- PSOF7 in P1, species: H2O: r2SCAN+D4 −ΔE_rxn for H2O uptake 1.06 eV per molecule, first-step H2O uptake by mass 4.2 %
- SbSeOF7 in P1, species: H2O: r2SCAN+D4 −ΔE_rxn for H2O uptake 1.09 eV per molecule, first-step H2O uptake by mass 7.7 %
- lutetium hydride oxide (LuHO) in P4/nmm, species: H2O: DFT-r2SCAN −ΔE_rxn for H2O uptake 2.03 eV per molecule, first-step H2O uptake by mass 4.7 %
- AgSbP2Se6 in P-31c, species: H2O, start: crystal: r2SCAN+rVV10 −ΔE_rxn for H2O uptake 0.72 eV per molecule, first-step H2O uptake by mass 15.9 %
- CsRbV2H6 in P-6m2, species: H2O: r2SCAN+rVV10 −ΔE_rxn for H2O uptake 1.45 eV per molecule, first-step H2O uptake by mass 14.7 %
- KPtO2 in P2/m, species: H2O: r2SCAN+rVV10 −ΔE_rxn for H2O uptake 1.24 eV per molecule, first-step H2O uptake by mass 8.1 %
- aluminium arsenite (AlAsO3) in R-3, species: H2O O2: r2SCAN+rVV10 −ΔE_rxn for H2O uptake 1.03 eV per molecule, first-step H2O uptake by mass 6.0 %, −ΔE_rxn for O2 uptake 3.51 eV per molecule, first-step O2 uptake by mass 10.7 %
- NaZnN in Cmme, species: H2O: DFT-r2SCAN −ΔE_rxn for H2O uptake 2.96 eV per molecule, first-step H2O uptake by mass 2.6 %
- Na2CaPbO4 in P2/c, species: H2O: DFT-r2SCAN −ΔE_rxn for H2O uptake 1.16 eV per molecule, first-step H2O uptake by mass 5.0 %